DFT results

Calculations on In<sub>3</sub>IrNi<sub>2</sub>Y<sub>3</sub> in P-62m, no. 189 with r2SCAN meta-GGA yield a field gradient Vzz (Ir) of 13.1 ×10²¹ V/m², a field gradient's asymmetry (Ir) of 0.00, a quadrupole coupling size (Ir) of 257 MHz, a highest NQR line (Ir) of 129 MHz and a field gradient's asymmetry (In) of 0.05.
Calculations on Sn<sub>3</sub>IrNi<sub>2</sub>Sc<sub>3</sub> in P-62m, no. 189 with r2SCAN meta-GGA yield a field gradient Vzz (Ir) of 26.0 ×10²¹ V/m², a field gradient's asymmetry (Ir) of 0.00, a quadrupole coupling size (Ir) of 512 MHz and a highest NQR line (Ir) of 256 MHz.
With r2SCAN meta-GGA, we obtain for AuCu<sub>4</sub>Pt in Immm, no. 71 a field gradient Vzz (Au) of -27.7 ×10²¹ V/m², a field gradient's asymmetry (Au) of 0.07, a quadrupole coupling size (Au) of 366 MHz and a highest NQR line (Au) of 183 MHz.
Calculations on AuAg<sub>3</sub>Hf<sub>4</sub> in P4mm, no. 99 with r2SCAN meta-GGA yield a field gradient Vzz (Au) of -15.8 ×10²¹ V/m², a field gradient's asymmetry (Au) of 0.00, a quadrupole coupling size (Au) of 209 MHz and a highest NQR line (Au) of 104 MHz.
With r2SCAN meta-GGA, we obtain for Zn<sub>2</sub>PtSr in Pnma, no. 62 a field gradient Vzz (Pt) of 31.9 ×10²¹ V/m² and a field gradient's asymmetry (Pt) of 0.23.
With r2SCAN meta-GGA, we obtain for AuTiHf<sub>2</sub>C in P4/mmm, no. 123 a field gradient Vzz (Au) of -4.69 ×10²¹ V/m², a field gradient's asymmetry (Au) of 0.00, a quadrupole coupling size (Au) of 62.1 MHz and a highest NQR line (Au) of 31.0 MHz.
Calculations on IrNiFe<sub>14</sub> in Cmmm, no. 65 with r2SCAN meta-GGA yield a field gradient Vzz (Ir) of 13.6 ×10²¹ V/m² and a field gradient's asymmetry (Ir) of 0.22.
Calculations on PtCuAu2 in P4/mmm with r2SCAN meta-GGA yield a field gradient Vzz (Au) of 10.3 ×10²¹ V/m², a field gradient's asymmetry (Au) of 0.74, a quadrupole coupling size (Au) of 136 MHz and a highest NQR line (Au) of 74.3 MHz.